Calculated properties

Formula; Theory; Length of the newly formed Nb–Cl bond in the first product [Å]; Mayer bond order (MBO) of the newly formed Nb–Cl bond in the first product; Hirshfeld charge q(Nb) in the first product [e]; new Ti–I bond length in the second product [Å]; Mayer bond order between the newly bonded Ti and I atoms in the second product; Hirshfeld atomic charge of Ti in the second reaction product [e]
vapor-phase ligand metathesis of NbI5 with TiCl4 giving NbClI4 and TiCl3I; ωB97X-D3(BJ); 2.30; 1.17; 0.51; 2.50; 1.30; 0.36